crystal  case  method  log10 of the rate constant of the forward reaction in s⁻¹ at 200 °C  log10 of the rate constant of the forward reaction in s⁻¹ at 300 °C  log10 of the rate constant of the forward reaction in s⁻¹ at 400 °C  log10 of the backward rate constant in site⁻¹ s⁻¹ at 300 °C and unit coverages
the reaction SiH2OC(CH3)(CHC(CH3)(O))* → acac* + SiH2* on Cu(111)  acac: acetylacetonate  harmonic transition-state theory on RPBE//rev-vdW-DF2  2.6  4.3  5.5  9.4